Calculated properties

Within r2SCAN, a Zn atom (bonded to 4 O; 3.83 Å from the defect) at an O vacancy holding two H (charge +2; as one H on metal and a hydroxyl; the missing O was bonded to 1 In, 1 Ga and 1 Zn; nearest metals Zn at 1.9 Å, Ga at 2.0 Å, In at 2.5 Å, Ga at 2.7 Å and Ga at 3.1 Å) in amorphous InGaZnO$_{4}$ (remark: such values missed their lab check; a learned potential made the glass) is found to have a C_Q(⁶⁷Zn) of 20.7 MHz and an EFG tensor asymmetry of 0.38.